Simulation summary

When an O atom (bonded to 1 In and 2 Ga; 3.64 Å from the defect) at an O vacancy with one H 2.5 Å away (charge -1; as H on metal; the missing O was bonded to 2 In, 1 Ga and 1 Zn; the metals nearest to the vacant site are In at 1.8 Å, In at 1.9 Å, In at 2.7 Å, In at 3.3 Å and Ga at 3.6 Å) in amorphous mixed oxide of indium, gallium and zinc in the atomic proportions 5:1:3 is calculated with DFT-r2SCAN (remark: not checked against measurements; a learned potential made the glass; it may ionize in a larger cell; metals trap two of the electrons, and in HSE06 such forms are almost never as stable as charge +1; without the cell's charged background, about 0.2 eV higher per unit of positive charge; with the core hole its sign may differ), the O 1s XPS binding energy shift (initial-state approximation) referenced to the mean of all O sites in the defect-free film is -0.01 eV and the initial-state chemical shift of the O 1s XPS binding energy from the same atom's defect-free value is -0.59 eV.